First-principles data

Crystal  Symmetry  Case  Functional  Remark  Energy relative to the ordered I212121 structure [meV/atom]
CdGePSb  P1  P1-ordered, unlike-pair fraction 58%  PBE0  doubtful: it includes the strain energy of another functional's geometry  -8.937
CdSnAsP  C2  C2-ordered, unlike-pair fraction 67%  PET-OMat-S (machine-learned potential)  -  -0.006
KAlSeTe  P222_1  -  PBEsol+D3(BJ)  doubtful: it includes the strain energy of another functional's geometry  -7.366
TiSSe  C2  C2 configuration  DFT (r2SCAN)  -  0.593